Calculated properties

| Crystal | Symmetry | System | Theory | Remark | Result |
|---|---|---|---|---|---|
| 3R-MoS2 | R3m | Ca on Mo's site | r²SCAN+rVV10 | - | Bader charge of the Ca atom (defect charge 0) 1.34 e; Bader charge of the Ca atom (defect charge -1) 1.32 e; Bader charge of the Ca atom (defect charge -2) 1.31 e |
| 4H-SiC(0001), with one OH on each top Si atom | - | band of the O-H stretch of weakly hydrogen-bonded OH bonded to Si (3 modes per cell) at the reacting site after the step O-H* + HfCl4 → O-HfCl3* + HCl, 1.0 nm² cell | r²SCAN+rVV10 | an idealized termination; the product may have lower forms | mean length of the stretching bonds 0.969 Å; Cartesian force constant between the bond's two atoms (along the bond) 46.6 eV/Å²; hydrogen-bond length from H to O 2.35 Å |
| indium phosphide InP | F-43m | ordered alloy formed by replacing 1 out of every 8 P atoms with As, neutral In8P7As cell of symmetry F-43m, in shear on (111) along [11-2], other stresses relaxed | r2SCAN | - | strain normal to the plane (at 1.4% shear strain) 0.0 %; strain normal to the plane (at 3.5% shear strain) 0.0 %; strain normal to the plane (at 7% shear strain) 0.0 %; strain normal to the plane (at 10.5% shear strain) 0.0 %; strain normal to the plane (at 14% shear strain) -0.1 %; strain normal to the plane (at 17.5% shear strain) -0.2 % |
| monoclinic HfO2 | P21/c | Zr on Hf's site next to interstitial Li, charge +1, atom: O with 1 Li at 1.81 Å, 2 Hf at 2.11 Å and 1 Zr at 2.18 Å, 1.8 Å from the defect | PBEsol ΔSCF on r²SCAN geometries | such values missed their lab check | core-level O 1s binding-energy shift (relative to the same site in the perfect crystal) 0.41 eV; core-level O 1s binding-energy shift (relative to the mean over O's sites in the perfect crystal) 0.17 eV |